First-principles data

compound, system, theory, remark, vacuum work function [eV]
BiFe₂Cl, 2D form, HSE06 hybrid DFT, doubtful: this k-mesh is coarse for a metal, 4.35
WNbS₄, "2D form, +4% equibiaxial in-plane strain", DFT (PBE), -, 6.01
VSSe, 2D form, HSE06 hybrid DFT, doubtful: this k-mesh is coarse for a metal, 4.70
MoTiSe₃Te, "2D form, keeping the WMoSe₃Te lattice", DFT (PBEsol), doubtful, 5.44
ZrTe2, sheet, optB88-vdW, -, 5.00
Ga₂SeTe₂, 2D form, HSEsol, doubtful: this k-mesh is coarse for a metal, 5.24
BiIn₂SbSe₃Te₃, "2D form, keeping the BiAs₂SbSe₃Te₃ lattice", r2SCAN meta-GGA, doubtful, 5.75
chromium ditelluride, "2D form, uniaxial strain of +4% in the sheet plane, transverse to the shortest primitive vector, no Poisson relaxation", DFT (PBEsol), -, 5.19
NbWS2Se2, "sheet, +1% uniaxial strain along a shortest lattice vector", DFT (PBE), doubtful, 5.36
MoWTe₄, "2D form, uniaxial strain of -2% parallel to the shortest primitive vector", DFT (PBE), -, 4.31
MoTaSe₄, "2D form, uniaxial strain of -2% in the sheet plane, transverse to the shortest primitive vector", DFT-LDA, -, 5.65
GeSc₂Se₂Te₂, "2D form, -1% equibiaxial in-plane strain", rev-vdW-DF2, doubtful, 5.25
TaFeSe₄, "2D form, uniaxial strain of +3.6% parallel to the shortest primitive vector", r2SCAN meta-GGA, -, 5.11
CrCoS₂I₂, 2D form, optB88-vdW, doubtful, 5.38
TaWSe4, "sheet, +2% uniaxial strain in its plane, at right angles to a shortest lattice vector", DFT (PBEsol), -, 5.39
iodine, 2D form, DFT (PBEsol), -, 5.93
vanadium disulfide, 2D form, DFT (PBEsol), -, 5.50
In₂PbTe₄, "2D form, keeping the PbBi₂Te₄ lattice", DFT (PBEsol), -, 5.40
SnHfS₂Se₂, "2D form, uniaxial strain of +2% in the sheet plane, transverse to the shortest primitive vector, no Poisson relaxation", DFT (PBE), doubtful, 6.18
TiSe2, "sheet, +2.4% biaxial strain in its plane", DFT (PBE), -, 5.39
niobium ditelluride, 2D form, SCAN, -, 4.67
WTe2, "sheet, +1.5% biaxial strain in its plane", DFT (PBE), doubtful, 4.52
Sn₂Ti₂SSe₇, 2D form, DFT (PBE), doubtful, 5.65
SnHf₃S₈, 2D form, DFT (PBEsol), -, 6.63